| formula | symmetry | system | theory | remark | result |
|---|---|---|---|---|---|
| Zn3Ge | I4/mmm | - | DFT-PBE | - | cell parameter a 4.011 Å; c 8.067 Å; crystallographic density D_x 6.879 g/cm^3; average nearest-neighbor distance 2.836 Å; minimum interatomic distance 2.836 Å |
| CaI2 | Pnnm | (001) surface, 13.7 Å film | MS2 | doubtful: it includes the strain energy of another functional's geometry | E_surf 0.27 J m⁻² |
| PdPtSTe | Pmm2 | neutral Pd-on-Pt antisite, 32-atom host supercell | DFT-PBEsol | - | average displacement of first-nearest-neighbor atoms away from the defect site 0.005 Å; maximum change in position of a host atom 0.027 Å |
| ordered Ba1.5Sr0.5Bi (100) | Immm | thickness t = 5.3 Å | DFT-PBE | - | CBM depth below vacuum 1.94 eV |
| GaAl5Sb6 | Cm | neutral missing Sb atom (site 6 of 6), 36-atom host supercell | hybrid DFT (HSE06) | - | net spin magnetic moment per cell 1 μ_B; largest single-site spin moment (m_max) 0.070 μ_B |
| ordered W0.5Mo0.5 (100) | Cmmm | thickness t = 6.3 Å | DFT-PBEsol | - | average nearest-neighbor distance 2.598 Å; film thickness measured between the outermost atomic centers 4.432 Å; minimum interatomic distance 2.591 Å |
| SnSiS2Se2 | C2 | Bi on the Si site, 1-in-5 doping, with +3% equibiaxial strain parallel to (001), a {110} plane of the underlying tetragonal lattice | SevenNet-0 (machine-learned potential) | - | substitution energy E_sub 1.81 eV |
| GeSb2SeTe3 | R3m | sheet, 1 layer | rVV10 | - | cleavage energy E_cl 0.51 J m⁻² |
| BaHg2Si2Se7 | Pc | - | HSE06@PBE | - | computed width of the largest electronic gap close to E_F 1.885 eV; computed energy separation between the highest filled and lowest empty states 1.885 eV |
| HfZrTaVTe8 | P2/m | - | PBE+D3(BJ) | - | net spin moment 0.14 μB per atom |
| AgPt3Au2 | C2 | - | DFT (r2SCAN) | - | minimum interatomic distance 2.748 Å |
| Nb3CN2 | Immm | - | PET-OMat-S (machine-learned potential) | - | V/N 11.3 Å^3/atom |
| Hf5NbC6 | C2/m | - | DFT-PBE | without LO-TO splitting | highest optical phonon frequency at Γ 694 cm⁻¹ |
| Zr2CN | R-3m | B on the C site, dopant: B, 25% | DFT (LDA) | - | density of electronic states g(E) within roughly 0.4 eV on either side of the Fermi level 0.253 states/eV per atom |
| Li3CrO4 | Pmn21 | F substituting for O (site 2 of 3), 6.25% F | r2SCANh | doubtful | net spin magnetic moment per cell 5 μ_B |
| In4GaAs2Sb3 | Cm | - | SevenNet-0+D3(BJ) (machine-learned potential) | - | V/N 30.9 Å^3/atom |